Simulation summary

rutile TiO<sub>2</sub> by GFN1-xTB (tight binding) -> total-energy difference E − E_Pbca 3.97 meV/atom
cubic HfO2 in Fm-3m by PBE -> total-energy difference E − E_Pbca 80.69 meV/atom